According to PBE0@PBE, ordered Sn0.5Ge2.5N4 in Pm, #6 ((001) biaxial strain, ε = +2.4%) has a computed band gap of 3.43 eV.

According to PBEsol, La2Al3Pb in Pmm2, #25 has a density of states within about 0.2 eV of the Fermi level of 0.434 states/eV per atom, a shear modulus (Hill average) of 45.23 GPa and a Young's modulus (Hill average) of 109.7 GPa.

According to revPBE, La4AgAlSn2 in C2/m, #12 has a density of states within about 0.2 eV of the Fermi level of 0.835 states/eV per atom.

At the PBEsol level, WCo in P-6m2 (on the lattice of WRu) shows a magnetic moment of 0.35 μB/atom.

According to SCAN, ordered In0.5Ga0.25Al0.25Sb in P-4m2, #115 (+3% [001] uniaxial strain) has a computed band gap of 0.00 eV.

According to PBEsol, LaVN2Br2 in Pmm2 (on the lattice of LaNbN2Br2) (remark: doubtful) has a density of states within about 0.2 eV of the Fermi level of 0.155 states/eV per atom.

According to revPBE, ScInAl4N6 in Cm, #8 (biaxially strained by +1.5% in the (010) plane, cell otherwise fixed) has a computed smallest direct gap of 2.995 eV.

According to rev-vdW-DF2, NbW2MoSe8 in Pmm2, #25 has a formation energy of -0.66 eV/atom.

According to vdW-DF-cx, In3GaO6 in R3 has a volume of 12.2 Å³/atom.

At the SevenNet-l3i5 (machine-learned potential) level, NbZrO4 in Pmn21 shows a shear modulus (Hill average) of 64.05 GPa, a Young's modulus (Hill average) of 173.5 GPa, a Poisson's ratio (Hill average) of 0.355, a longitudinal speed of sound in a polycrystal of 7.290 km/s, a transverse speed of sound in a polycrystal of 3.459 km/s and an elastic Debye temperature of 494.9 K.

Experimentally, unstrained GaN (wurtzite, P63mc) has a band gap of 3.4 eV (at Γ). At the r²SCAN level, NaCl-type GaN (+1.6% strain along [111], no Poisson relaxation) shows a computed smallest direct gap of 3.057 eV.

At the PBE level, CaMgCo2Al8 in Cmmm (+1% biaxial strain in the (001) plane) shows a computed band gap of 0.00 eV.